[r2SCAN+rVV10] rhombohedral perovskite cesium germanium tribromide: valence-band separation Ev1 − Ev2 = 2.15 eV